Calculated properties

formula & space group & system & functional & remark & result \\
\hline
InGaTe2 & - & sheet & HSE06@PBE & - & ionisation energy 5.64 eV \\
orthorhombic SnGeS2 & Pmc21, no. 26 & nanosheet, 3 layers & rev-vdW-DF2 & doubtful & CBM depth below vacuum 3.35 eV \\
Ti2CN & R-3m & (11-20) surface, 9.0 Å film & r2SCAN meta-GGA & - & E_surf 3.45 J/m^2 \\
monoclinic Cd4ZnSe4S & Cm, no. 8 & - & MS2 & doubtful: it includes the strain energy of another functional's geometry & E_f -0.58 eV/atom \\
cubic Mo6PtAl & Pm-3, no. 200 & neutral aluminum on the platinum site, 32-atom cell, from the pure elements & SevenNet-0 (machine-learned potential) & - & energy of formation 0.05 eV \\
orthorhombic W3Mo(010) & Cmmm, no. 65 & 4.5 Å film & DFT (PBE) & - & work function 4.53 eV \\
trigonal ScGe2SbTe5 & P3m1, no. 156 & - & HSE06 hybrid DFT & - & calculated widest gap in the density of states around EF 0.670 eV; calculated energy separation between the highest filled and lowest empty states 0.670 eV \\
orthorhombic Pb2Si(010) & Imm2, no. 44 & 6.9 Å film & MS2 & - & calculated E_gap 0.00 eV \\
rhombohedral HfNbCN(11-20) & R3m, no. 160 & 4.8 Å film & r2SCAN meta-GGA & doubtful: it includes the strain energy of another functional's geometry & E_surf 3.18 J/m^2 \\
cubic ScTaFe2 & Fm-3m, no. 225 & aluminum substitutional on iron, 1 in 16 & DFT (PBEsol) & - & total spin moment per cell 0.141 μ_B; highest spin moment of any atom 0.049 μ_B \\
tetragonal MgPbO2 & P4mm, no. 99 & neutral magnesium vacancy (site 3 of 3), 24-atom cell, from the pure elements & rev-vdW-DF2 & - & energy of formation 7.12 eV \\
nickel monosilicide (NiSi) & - & (001)-oriented slab, about 8 Å thick & DFT (PBE) & - & a 3.350 Å; unit-cell parameter b 5.190 Å; average nearest-neighbour interatomic distance 2.283 Å; distance between the outermost atomic planes 7.139 Å \\